[hybrid DFT (HSE06)] Hg2Zn2SeTe3 in P3m1, (11-20) surface, 4.4 Å film: electron affinity = 3.28 eV
[DFT (r2SCAN)] Mo4Te5Se2S, sheet (remark: doubtful): electron affinity = 3.89 eV
[DFT (r2SCAN)] CaLaPTe in R3m, No. 160, (11-20)-oriented surface, 15.1 Å thick film: electron affinity = 3.02 eV
[DFT (PBEsol)] Mg2CdZn2Se5 in Imm2, (100) surface, 6.2 Å film: electron affinity = 3.69 eV
[DFT (PBEsol)] Mg3SeTe2 in Cc, No. 9, (010)-oriented surface, 6.7 Å thick film: electron affinity = 3.37 eV
[MS2] MgCdZn3Te5 in Imm2, No. 44, (100)-oriented surface, 8.8 Å thick film: electron affinity = 3.46 eV
[WC] Ag2GeS3 in Imm2, No. 44, (100)-oriented surface, 5.7 Å thick film: electron affinity = 4.34 eV
[DFT (PBEsol)] ordered Rb2Se0.5Te0.5 in R-3m, No. 166, (11-20)-oriented surface, 5.8 Å thick film: electron affinity = 1.62 eV
[DFT (r2SCAN)] Pb5SSe3Te in I4mm, No. 107, (100)-oriented surface, 6.5 Å thick film: electron affinity = 3.88 eV
[hybrid DFT (HSE06)] Al2CS in I-42d, No. 122, (110)-oriented surface, 7.1 Å thick film: electron affinity = 3.37 eV
[DFT-LDA] Cs2HOCl, film with its surfaces parallel to the (010) planes, ~9 Å thick, indexed on the ordered crystal's axes: electron affinity = 1.70 eV
[hybrid DFT (HSE06)] CsAsF4 in C2, No. 5, (100)-oriented surface, 7.6 Å thick film: electron affinity = 1.46 eV
[DFT-LDA] CdHgS2 in R3m, (11-20) surface, 6.2 Å film: electron affinity = 4.19 eV
[DFT (r2SCAN)] BiAlO3, film with its surfaces parallel to the (001) planes, roughly 10 angstroms thick, using the ordered phase's crystallographic axes, outermost bismuth atoms replaced by gallium: electron affinity = 3.31 eV
[DFT (r2SCAN)] MgCd3S3Se in Cm, No. 8, (010)-oriented surface, 6.2 Å thick film: electron affinity = 3.72 eV
[rev-vdW-DF2] ordered Zr0.75Ti0.25Se2 in R-3m, No. 166, two-dimensional crystal, 2 layers thick: electron affinity = 5.56 eV
[optB86b-vdW] Mg2TaN3 in Cmc2_1, No. 36, (100)-oriented surface, 10.1 Å thick film: electron affinity = 2.27 eV
[hybrid DFT (HSE06)] LaVO4 in P4/nbm, No. 125, (100)-oriented surface, 5.7 Å thick film: electron affinity = 3.15 eV
[SOGGA] Bi2In2Sb2Te9 in C2/m, No. 12, two-dimensional crystal, 2 layers thick: electron affinity = 4.74 eV
[DFT (PBEsol)] Ga5P2AsSb2 in Imm2, No. 44, (010)-oriented surface, 8.1 Å thick film: electron affinity = 4.15 eV
[HISS] Hf3TiS3Se5 in Pm, sheet, 1 layer: electron affinity = 5.13 eV
[DFT (r2SCAN)] Ca2ZnO3 in Cmc2_1, No. 36, (100)-oriented surface, 11.2 Å thick film: electron affinity = 1.02 eV
[DFT (PBEsol)] Rb2AgRhCl6, film with its surfaces parallel to the (10-10) planes, roughly 12 angstroms thick, using the ordered phase's crystallographic axes, outermost rubidium atoms replaced by sodium: electron affinity = 4.24 eV
[r2SCAN+D3(BJ)] AlSiP3 in Pnma, No. 62, (001)-oriented surface, 6.1 Å thick film: electron affinity = 3.92 eV